MoRuCoAl (Pmmm, No. 47), using the TaRuCoAl cell parameters | BEEF-vdW | DOS near E_F (about ±0.2 eV): 0.557 states/eV per atom | ⟨v_F⟩: 4.019 10⁵ m/s | spin polarisation of the electronic states near the Fermi level: 48.10 % | maximum atom-resolved spin moment: 1.279 μ_B | magnetocrystalline anisotropy energy (positive for an easy axis): 0.084 meV per atom | MAE per unit volume (positive for easy-axis anisotropy): 0.992 MJ/m³
Mg7Tl (P-6m2, No. 187) | SCAN | E_f: -0.06 eV atom⁻¹
sigma-phase Ta2Al, uniaxially strained by +1% along [100] | PBEsol | calculated VBM–CBM gap: 0.00 eV [expt.: unstrained Ta2Al (P42/mnm): band gap = 0 eV (metallic, no gap)]
W2Co2NiRh (C2), -0.8% biaxial strain in the (001) plane | PBEsol | volume: 12.4 Å^3/atom